O(ads) on the (Ni,Si)-terminated (010) face of NiSi, axes b < a < c, the most weakly bound atom of an adsorbed layer of 10.4 O atoms/nm² (6 per cell), with the others left on the surface, most stable site by rev-vdW-DF2 → height of O above the clean surface's top atoms 1.34 Å, distance from O to the nearest Si 1.66 Å, distance from O to the nearest other O of the layer 2.54 Å, Bader charge of O -1.52 e